Computed values

When the reaction [C7H5O]* + Ru(tmm)(CO)3 → [C7H5O]Ru(tmm)(CO)2* + CO (Ru(tmm)(CO)3 = tricarbonyl(trimethylenemethane)ruthenium) at a full inhibitor layer of benzaldehyde (bound by benzaldehyde → C7H5O* + ½ H2; 2.5 per nm²), less one molecule per cell, on clean Ru(0001) (simulation cell cross-section 1.57 nm²) is calculated with rev-vdW-DF2//r²SCAN+rVV10 (remark: not checked against measurements), the ΔE_TS (vs. separated reactants) is 1.09 eV, the activation energy E_a referenced to the adsorbed state is 1.74 eV, the reaction energy before product desorption, relative to the separated reactants is -0.84 eV and the reaction energy to the fully separated products, referenced to the separated reactants is 0.95 eV.

When the reaction O-H* + MoO2Cl2 → O-MoO2Cl* + HCl at a full inhibitor layer of butylphosphonic acid (bound by BuPO3H2 + OH* → PC4H10O3* + H2O; 3.4 per nm²) on amorphous SiO2 with 4.1 OH per 100 Å² of surface (simulation cell cross-section 1.45 nm²) is calculated with optB88-vdW//r²SCAN+rVV10 (remark: not checked against measurements; an unconfirmed saddle; one patch of a glass that a learned potential made; the slab has a lower form), the ΔE_TS (vs. separated reactants) is 1.17 eV and the activation energy E_a referenced to the adsorbed state is 2.06 eV.

We ran HSE06-D3(BJ)//r²SCAN+rVV10 on the reaction Mo(CO)6 → MoC6O6(NH2)* (in which the surface's Si-N bond parts, with what it took from the surface in brackets) at a full inhibitor layer of pivalic acid (bound by tBuCOOH + NH2* → C5H9O2* + NH3; 3.4 per nm²) on NH2/NH-terminated amorphous Si3N4 (4.3 NH2/nm², 4.3 NH/nm²) (simulation cell cross-section 1.16 nm²) (remark: not checked against measurements; from a constrained structure, not a true saddle; its edge-sharing tetrahedra may be unusually reactive; one patch of a glass that a learned potential made; the slab has a lower form) and found that its ΔE_TS (vs. separated reactants) is 4.82 eV, its activation energy E_a referenced to the adsorbed state is 5.22 eV and its ΔE_TS, inhibited minus uninhibited surface, each at its best site is 3.95 eV.

When the reaction O-H* + MoCp2H2 → O-MoH2(C5H5)* + CpH (MoCp2H2 = bis(cyclopentadienyl)dihydridomolybdenum) at a full inhibitor layer of acetic acid (bound by AcOH + OH* → C2H3O2* + H2O; 5.4 per nm²), less one molecule per cell, on amorphous Al2O3 with 7.2 OH per 100 Å² of surface (simulation cell cross-section 1.11 nm²) is calculated with HSE06-D3(BJ)//r²SCAN+rVV10 (remark: not checked against measurements; a higher saddle may lie on the way; an unconfirmed saddle; one patch of a glass that a learned potential made; the reference layer relaxed to a lower form; the slab has a lower form), the ΔE_TS (vs. separated reactants) is 3.43 eV, the activation energy E_a referenced to the adsorbed state is 4.29 eV and the ΔE_TS, inhibited minus uninhibited surface, each at its best site is 2.78 eV.

We ran optB88-vdW//r²SCAN+rVV10 on the reaction [C2H5O]* + HfCl4 → Cl* + [C2H5O]HfCl3 at a full inhibitor layer of ethanol (bound by EtOH → C2H5O* + ½ H2; 6.7 per nm²) on clean TiN (100) facet (simulation cell cross-section 1.78 nm²) (remark: not checked against measurements; from a constrained structure, not a true saddle; the constraint may raise the top) and found that its ΔE_TS (vs. separated reactants) is 1.36 eV and its activation energy E_a referenced to the adsorbed state is 1.84 eV.

We ran r²SCAN+rVV10 on the reaction [C4H7O]* + Mo(PhEt)2 → [C4H7O]Mo(PhEt)* + PhEt (Mo(PhEt)2 = bis(ethylbenzene)molybdenum) at a full inhibitor layer of butanal (bound by butanal → C4H7O* + ½ H2; 4.0 per nm²) on bare W(110) (1.48 nm² cell) (remark: not checked against measurements; a structure isn't fully relaxed; from a constrained structure, not a true saddle) and found that its ΔE_TS (vs. separated reactants) is 1.35 eV and its activation energy E_a referenced to the adsorbed state is 2.16 eV.

We ran rev-vdW-DF2//r²SCAN+rVV10 on the reaction HfCp(NMe2)3 → C11H22HfN3* + H* (by C-H scission; HfCp(NMe2)3 = (cyclopentadienyl)tris(dimethylamido)hafnium) at a full inhibitor layer of 1,3-dimethylimidazol-2-ylidene (bound by IMe → C5H7N2* + ½ H2; 3.4 per nm²) on bare Cu(111) (1.48 nm² cell) (remark: not checked against measurements; the inhibitors move aside, over an unknown barrier) and found that its ΔE_TS (vs. separated reactants) is 1.29 eV, its activation energy E_a referenced to the adsorbed state is 1.99 eV and its ΔE_TS, inhibited minus uninhibited surface, each at its best site is 1.63 eV.

We ran rev-vdW-DF2//r²SCAN+rVV10 on the reaction O-H* + HfCl4 → O-HfCl3* + HCl at a full inhibitor layer of butylphosphonic acid (bound by BuPO3H2 + OH* → PC4H10O3* + H2O; 3.4 per nm²) on amorphous TiO2 with 4.1 OH per 100 Å² of surface (simulation cell cross-section 1.46 nm²) (remark: not checked against measurements; a surface atom is drawn up, over an unknown barrier; from a constrained structure, not a true saddle; one patch of a glass that a learned potential made) and found that its ΔE_TS (vs. separated reactants) is 1.74 eV, its activation energy E_a referenced to the adsorbed state is 3.03 eV and its ΔE_TS, inhibited minus uninhibited surface, each at its best site is 2.91 eV.